First-principles data

At the ωB97M-V//ωB97X-D3(BJ) level, gaseous Fe(CO)3(py) (name: tricarbonyl(pyridine)iron) (remark: a ground state's spin is unsure) shows an energy of the optimised cation relative to the vertically ionised molecule of -0.71 eV.
At the ωB97M-V//ωB97X-D3(BJ) level, gaseous BMe2(hfac) (name: (hexafluoroacetylacetonato)dimethylborane) shows an energy of the optimised cation relative to the vertically ionised molecule of -0.72 eV and a negative-ion energy change on relaxing from the neutral's geometry of -0.46 eV.
At the ωB97M-V//ωB97X-D3(BJ) level, gaseous Sn(MeCp)2 (name: bis(methylcyclopentadienyl)tin) shows a positive-ion energy change on relaxing from the neutral's geometry (ion undergoes rearrangement) of -0.74 eV.
According to ωB97M-V//ωB97X-D3(BJ), gaseous ScCl2(NMe2) (name: dichloro(dimethylamido)scandium) has an energy of the optimised cation relative to the vertically ionised molecule of -0.58 eV and a negative-ion energy change on relaxing from the neutral's geometry of -0.24 eV.